The band of the O-H stretch of OH bonded to Hf (the 3rd highest in wavenumber of 3 such; one mode per cell) at the reacting site before the step Hf-O-H* + HfCl4 → Hf-O-HfCl3* + HCl (earlier: HfCl4 binds at O-H and loses Cl as HCl, then H2O replaces the grafted group's Cl with OH, releasing HCl (three times)) on (101) surface of α-cristobalite SiO2 with 4.9 Q³ silanols/nm² (cell covering 1.6 square nanometres) was studied in r²SCAN+rVV10 (remark: not checked against measurements), where its infrared band strength per cell for out-of-plane polarisation equals 20 km/mol. Within r²SCAN+rVV10, the band of the antisymmetric deformation of CH3 bonded to N (mixed with the antisymmetric deformation of CH3 bonded to C; the lower in wavenumber of 2 such; one mode per cell) at the reacting site after the step Si-H* + Hf(NEtMe)4 → Si-NEtMe* + HfH(NEtMe)3 on dimerized Si(100) slab (2×1 reconstruction, one terminal H per dimer atom) (cell covering 1.2 square nanometres) (remark: not checked against measurements; this method's intensities are noisy on Si and Ge, and weak ones by twofold or more; the product may have lower forms) is found to have an infrared band strength per cell for out-of-plane polarisation of 0.3 km/mol.